- MoV3O8 (space group Cm), at 12 GPa: vdW-DF-C09 density of states within about 0.4 eV of the Fermi energy 0.405 states/eV per atom
- trigonal ordered Zr₀.₅Ti₀.₅S₂ (space group P-3m1): PBE+D3(BJ) a-axis length 3.509 Å, cell length c 11.22 Å, density 3.709 g/cm3, mean NN distance 2.488 Å, smallest first-neighbour distance of sulfur 2.443 Å, distance from sulfur to the furthest atom in its first coordination sphere 2.532 Å